* tetragonal HfRu6Sn (space group P4/mmm): DFT (r2SCAN) formation energy 0.03 eV/atom